Calculated properties

Task: estimate the optB88-vdW//rev-vdW-DF2 result for the reaction RuH2(PF3)4(g) + 4 O3(g) → Ru(s) + 4 POF3(g) + H2(g) + 4 O2(g) (remark: this method missed its lab check, putting depositions too far uphill).
Answer: reaction energy (electronic) -14.40 eV, reaction free energy at 200 °C with each gas at 1 bar -16.92 eV, reaction free energy at 300 °C with each gas at 1 bar -17.44 eV and reaction free energy at 400 °C with each gas at 1 bar -17.94 eV

Q: What does rev-vdW-DF2 give for the reaction Mo((CH3)3CN)2(N(CH3)2)2(g) + 16/3 O3(g) → Mo(s) + 12 CO(g) + 15 H2(g) + 4 NO(g) (remark: this method missed its lab check, putting depositions too far uphill)?
A: The reaction energy (electronic) is -6.45 eV, the reaction free energy at 200 °C with each gas at 1 bar is -26.46 eV, the reaction free energy at 300 °C with each gas at 1 bar is -29.88 eV and the reaction free energy at 400 °C with each gas at 1 bar is -33.31 eV.